First-principles data

At the r2SCAN+rVV10 level, Sb<sub>2</sub>Te<sub>3</sub> (0001)/BaF<sub>2</sub> (111) shows a work per unit area to separate the interface into two free surfaces of 0.300 J m⁻², a shortest nearest-neighbour distance across the interface of 3.53 Å and an interface dipole of 0.193 eV.
According to r2SCAN+rVV10, NbP (103)/Sb<sub>2</sub>Te<sub>3</sub> (0001) has a shortest nearest-neighbour distance across the interface of 2.93 Å and an interface dipole of 0.545 eV.
According to r2SCAN+rVV10 with HSE06 band edges, the NaAlF<sub>4</sub> (010)/AlP (100) heterojunction has a valence band discontinuity ΔE<sub>v</sub> (positive if higher in the film) of -6.46 eV and a conduction band discontinuity ΔE<sub>c</sub> (positive if higher in the film) of 0.570 eV.
At the a dielectric-dependent hybrid + SOC level, the β-Ga<sub>2</sub>O<sub>3</sub>/β-Al<sub>0.5</sub>In<sub>0.25</sub>Ga<sub>1.25</sub>O<sub>3</sub> heterojunction grown on β-Ga<sub>2</sub>O<sub>3</sub>(010) (remark: this method failed a lab check: barrier for holes) shows a valence band discontinuity ΔE<sub>v</sub> (positive if higher in the first layer) of -0.0993 eV.